{"formula": "orthorhombic B6 Ca1 Mn2", "sg": "Immm", "xc": "r2SCAN meta-GGA", "shear modulus μ [GPa]": 163, "modulus of elasticity in tension [GPa]": 378}
{"formula": "triclinic Ga3 Mn1 O6", "sg": "P1̄", "xc": "DFT (PBE)", "mean atomic volume [Å3/atom]": 11.2}
{"formula": "rhombohedral Ba2 Ni1 O6 Rh1", "sg": "R3̄m", "xc": "r2SCAN+U", "net spin moment [Bohr magnetons per atom]": 0.20}
{"formula": "BaCdBiSb", "sg": "I4/mmm", "xc": "r2SCAN meta-GGA", "mean atomic volume [Å3/atom]": 33.5}
{"formula": "tetragonal Cs3 Fe2 O8 Ti2", "sg": "P4̄", "xc": "DFT (PBE)", "formation energy [eV/atom]": -2.11}
{"formula": "tetragonal As2 Cu1 K1 Mn2", "sg": "I4/mmm", "xc": "r2SCAN meta-GGA", "max. atomic moment [Bohr magnetons]": 4.04, "magnetic polarization J [T]": 0.00, "energy gain of the FM state over the most stable alternative spin configuration [meV per magnetic atom]": -388}
{"formula": "monoclinic H3 Mn1 O4 Tl1", "sg": "C2", "xc": "r2SCAN+U+rVV10", "mean atomic volume [Å3/atom]": 10.9}
{"formula": "orthorhombic Mg1 Sc2 Si2 Zn1", "sg": "Immm", "xc": "r2SCAN meta-GGA", "net spin moment [Bohr magnetons per atom]": 0.00}